At the HSE06 with spin-orbit coupling where it matters, averaged at 300 K, over all directions level, tetragonal Ga2SnTe4 (I-4) shows a mean hole mass in HSE06 of 0.45 mₑ.
At the HSE06 with spin-orbit coupling where it matters, averaged at 300 K, over all directions level, tetragonal Ag2BInSe4 (I-4) shows a mean hole mass in HSE06 of 0.83 mₑ.